{"formula": "rutile TiO2", "sg": "P42/mnm", "case": "Ta on Ti's site, net spin 0 μB at charge +1 and 1 μB at charge 0", "xc": "DD-r2SCAN", "remark": "depends on the cell's size", "transition level above valence band (+1/0) [eV]": 3.16, "transition level below conduction band (+1/0) [eV]": 0.32}
{"formula": "4H-carborundum", "case": "complex of a vacant carbon site and aluminum on the silicon site (VC–AlSi), lowest-energy configuration for each charge state", "xc": "DD-r2SCAN", "remark": "the spin is unsure; not checked against measurements", "transition level above valence band (0/-1) [eV]": 2.66, "pressure coefficient of the transition level's height above the valence band (0/-1) [meV/GPa]": -3, "pressure coefficient of the transition level's depth below the conduction band (0/-1) [meV/GPa]": 6}
{"formula": "α-quartz silicon(IV) oxide", "case": "complex of a copper interstitial defect and boron on the silicon site (Cuᵢ–B_Si), total spin moment of 0 μB in the 0 charge state and 1 μB in the -1 charge state", "xc": "hybrid DFT (HSE06)", "remark": "one charge is never the lowest (negative U)", "transition level above valence band (0/-1) [eV]": 7.15, "transition level below conduction band (0/-1) [eV]": 0.67}
{"formula": "monoclinic HfO2", "sg": "P21/c", "case": "F on O's site next to Ti on Hf's site, on the O site with 3 Hf neighbours at a mean 2.08 Å, net spin 1 μB at charge 0 and 2 μB at charge -1", "xc": "hybrid DFT (HSE06)", "transition level above valence band (0/-1) [eV]": 4.94, "transition level below conduction band (0/-1) [eV]": 0.78}
{"formula": "wurtzite AlN", "sg": "P63mc", "case": "Ca on Al's site next to Si on Al's site, in its lowest form at each charge", "xc": "hybrid DFT (HSE06)", "remark": "not checked against measurements", "transition level above valence band (+1/0) [eV]": 0.67, "pressure coefficient of the transition level's height above the valence band (+1/0) [meV/GPa]": 1, "pressure coefficient of the transition level's depth below the conduction band (+1/0) [meV/GPa]": 42}
{"formula": "monoclinic ZrO2", "sg": "P21/c", "case": "Cu on Zr's site, net spin 3 μB at charge +2 and 2 μB at charge +1", "xc": "DD-r2SCAN", "remark": "the same atoms are lower as another defect; the spin is unsure; the host itself traps this carrier about as well", "transition level above valence band (+2/+1) [eV]": 0.70, "transition level below conduction band (+2/+1) [eV]": 5.31}
{"formula": "c-boron nitride", "case": "complex of a vacant boron site and sulfur on the nitrogen site (VB–SN), lowest-energy configuration for each charge state", "xc": "DD-r2SCAN", "remark": "not checked against measurements", "transition level above valence band (-1/-2) [eV]": 3.76, "pressure coefficient of the transition level's height above the valence band (-1/-2) [meV/GPa]": 17, "pressure coefficient of the transition level's depth below the conduction band (-1/-2) [meV/GPa]": -14}
{"formula": "Ta_W in free-standing monolayer 2H-WSe₂ under 4% biaxial tensile strain", "xc": "dielectric-dependent range-separated hybrid r2SCAN", "remark": "such values missed their lab check", "transition level above valence band (0/-1) [eV]": 0.82, "transition level below conduction band (0/-1) [eV]": 1.13, "transition level relative to the vacuum level (0/-1) [eV]": -5.02}
{"formula": "rhombohedral lanthanum aluminium oxide", "sg": "R3̄c, No. 167", "case": "rhenium on the aluminum site (ReAl)", "xc": "hybrid DFT (HSE06)", "remark": "spin-orbit coupling matters here, and is left out; less sure for a partly filled d or f shell; r2SCAN misplaces the host's 4f levels; the host's gap may be too narrow", "transition level above valence band (+1/0) [eV]": 4.27, "transition level below conduction band (+1/0) [eV]": 1.21, "transition level above valence band (0/-1) [eV]": 4.73, "transition level below conduction band (0/-1) [eV]": 0.75, "transition level above valence band (-1/-2) [eV]": 5.02, "transition level below conduction band (-1/-2) [eV]": 0.46}
{"formula": "bromellite (beryllium monoxide)", "case": "bismuth on the beryllium site (BiBe)", "xc": "G₀W₀@r2SCAN + r2SCAN relaxation energies", "remark": "spin-orbit coupling matters here, and is left out; the host's gap may be too narrow; not converged with the cell's size; not checked against measurements", "transition level above valence band (+1/0) [eV]": 7.09, "transition level above valence band (0/-1) [eV]": 7.65, "transition level above valence band (-1/-2) [eV]": 8.52}
{"formula": "rutile tin(IV) oxide", "case": "magnesium on the tin site (MgSn), total spin moment of 2 μB in the 0 charge state and 1 μB in the -1 charge state", "xc": "hybrid DFT (HSE06)", "transition level above valence band (0/-1) [eV]": 0.94, "transition level below conduction band (0/-1) [eV]": 1.92}
{"formula": "monoclinic gallium sesquioxide", "case": "bismuth on the gallium site (BiGa), Ga site surrounded by 6 O atoms averaging 2.00 Å away, m_tot(q = +2) = 0 μB, m_tot(q = +1) = 1 μB", "xc": "DFT (r2SCAN)", "remark": "this method missed its lab check", "transition level above valence band (+2/+1) [eV]": 1.11, "transition level below conduction band (+2/+1) [eV]": 1.91}
{"formula": "B-ditantalum pentoxide", "case": "bromine on the oxygen site (BrO), site 4e (2 × Ta, mean bond length 1.91 Å)", "xc": "hybrid DFT (HSE06)", "remark": "an unsure finite-size correction; the host's gap is unsure; this method missed its lab check", "transition level above valence band (+7/+1) [eV]": 1.12, "transition level below conduction band (+7/+1) [eV]": 3.63}
{"formula": "gallium mononitride (GaN)", "case": "complex of the nitrogen self-interstitial and scandium on the gallium site (Nᵢ–Sc_Ga), total spin moment of 1 μB in the 0 charge state and 0 μB in the -1 charge state", "xc": "HISS", "remark": "this method missed its lab check", "transition level above valence band (0/-1) [eV]": 2.85, "transition level below conduction band (0/-1) [eV]": 1.21}
{"formula": "A-type lanthanum sesquioxide", "case": "boron on the lanthanum site (BLa)", "xc": "DD-RSH-CAM", "remark": "r2SCAN misplaces the host's 4f levels; the carriers may be the host's own; a charge may not be stable; the host's gap may be too wide", "transition level above valence band (+3/+2) [eV]": 1.66, "transition level below conduction band (+3/+2) [eV]": 4.57, "transition level above valence band (+2/0) [eV]": 2.01, "transition level below conduction band (+2/0) [eV]": 4.22}
{"formula": "2H-molybdenum(IV) selenide", "case": "iodine on the selenium site (ISe)", "xc": "r2SCAN+rVV10 with HSE06 band edges", "remark": "not converged with the cell's size; a charge may not be stable; this method missed its lab check", "transition level above valence band (0/-1) [eV]": 1.30, "transition level below conduction band (0/-1) [eV]": 0.09}
{"formula": "ordered In₀.₂₅Al₀.₇₅P", "sg": "P4̄3m, No. 215", "case": "iridium on the aluminum site (IrAl), atomically ordered alloy", "xc": "hybrid DFT (HSE06)", "remark": "spin-orbit coupling matters here, and is left out; less sure for a partly filled d or f shell; a charge may not be stable; the host's gap may be too narrow", "transition level above valence band (+2/+1) [eV]": 0.25, "transition level below conduction band (+2/+1) [eV]": 2.16, "transition level above valence band (-1/-2) [eV]": 2.20, "transition level below conduction band (-1/-2) [eV]": 0.20}
{"formula": "Mg3CdTe4", "sg": "P-43m", "case": "interstitial W, an ordered alloy", "xc": "r2SCAN+rVV10 with HSE06 band edges", "remark": "a lower state may be missing; spin-orbit coupling matters here, and is left out; less sure for a partly filled d or f shell; an unsure finite-size correction; the host's gap may be too narrow", "transition level above valence band (+3/+2) [eV]": 0.75, "transition level below conduction band (+3/+2) [eV]": 2.00}
{"formula": "palladium adatom on free-standing single-layer 1T-SnSe₂", "xc": "r2SCAN+rVV10 with spin–orbit coupling", "remark": "depends on the cell's size; the adatom has sunk in, nearly as a split interstitial; such values missed their lab check", "transition level above valence band (+2/+1) [eV]": -0.55, "transition level below conduction band (+2/+1) [eV]": 1.63, "transition level relative to the vacuum level (+2/+1) [eV]": -6.85}
{"formula": "ordered Ga₀.₂₅Al₀.₇₅P", "sg": "P4̄3m, No. 215", "case": "nitrogen interstitial defect (Nᵢ), atomically ordered alloy", "xc": "hybrid DFT (HSE06)", "remark": "a lower state may be missing; a charge may not be stable; this method missed its lab check", "transition level above valence band (+2/+1) [eV]": 0.09, "transition level below conduction band (+2/+1) [eV]": 2.22}
{"formula": "F on As's site in free-standing monolayer arsenene (buckled honeycomb)", "xc": "dielectric-dependent range-separated hybrid r2SCAN", "remark": "the same atoms are lower as another defect; such values missed their lab check", "transition level above valence band (0/-1) [eV]": 2.15, "transition level below conduction band (0/-1) [eV]": 0.93, "transition level relative to the vacuum level (0/-1) [eV]": -4.14}
{"formula": "rhombohedral dibismuth tritelluride", "case": "platinum on the bismuth site (PtBi)", "xc": "hybrid DFT (HSE06)", "remark": "spin-orbit coupling matters here, and is left out; less sure for a partly filled d or f shell; this method missed its lab check", "transition level above valence band (+1/-1) [eV]": 0.64, "transition level below conduction band (+1/-1) [eV]": 0.23}
{"formula": "B-Nb2O5", "sg": "C2/c", "case": "Ga on Nb's site", "xc": "r2SCAN with HSE06 band edges", "remark": "the host's gap is unsure; the carriers probably lie mostly on the host's atoms", "transition level above valence band (0/-2) [eV]": 1.27, "transition level below conduction band (0/-2) [eV]": 2.79}
{"formula": "antiferrodistortive strontium titanium trioxide", "case": "nickel on the titanium site (NiTi), total spin moment of 1 μB in the -1 charge state and 2 μB in the -2 charge state", "xc": "hybrid DFT (HSE06)", "remark": "one charge is never the lowest (negative U); depends on the cell's size; may include a distortion of the host itself", "transition level above valence band (-1/-2) [eV]": 0.88, "transition level below conduction band (-1/-2) [eV]": 2.48}